First-principles data

| Formula | Space group | System | Theory | Remark | Result |
|---|---|---|---|---|---|
| orthorhombic Sn<sub>4</sub>Se<sub>3</sub>Te | Cmmm | - | r²SCAN | - | lattice parameter a 8.636 Å; lattice parameter b 12.21 Å; c 4.318 Å; ρ<sub>calc</sub> 6.121 g/cm^3; nearest-neighbor distance averaged over all atoms 3.021 Å; minimum distance from Se to its nearest neighbors 2.987 Å |
| Mg4La2AuAg | Pm | - | r²SCAN | - | ρ<sub>calc</sub> 5.662 g/cm^3; nearest-neighbor distance averaged over all atoms 2.859 Å; lattice parameter a 8.724 Å; lattice parameter b 8.150 Å; c 8.726 Å; conventional unit-cell parameter β 105.4 ° |
| orthorhombic Ga<sub>3</sub>PdPt<sub>2</sub>LaCa<sub>2</sub> | Amm2 | at 3 GPa | SG4 | - | volume per atom 19.3 Å³/atom |
| monoclinic MoNbS<sub>4</sub> | P2/m | - | rev-vdW-DF2 | doubtful: the result may have an error that comes from the set-up or the analysis | R at 589 nm 27.71 %; refractive index at a wavelength of 589 nm 1.999; optical constant k at λ = 589 nm 1.438 |